First-principles data

When tetragonal In2Si2O7 (indium pyrosilicate) (space group No. 92) is calculated with r2SCAN, the crystallographic density Dx is 5.36 g cm⁻³ and the cohesive energy Ec is 5.55 eV per atom. Experiment gives In2Si2O7 (C2/m) a density of 5112 kg/m³.